Cr2Li2TeO6 (C2/m, #12) was studied in PBE+U, where its largest atomic spin magnetic moment equals 3.710 μB.
Within DFT (r2SCAN), NiSi (Pmmn, #59) (ε_[001] = -4.5%, uniaxial) is found to have a longest Si–neighbour distance in the first coordination sphere of 2.625 Å and an average Poisson strain of 1.558 %.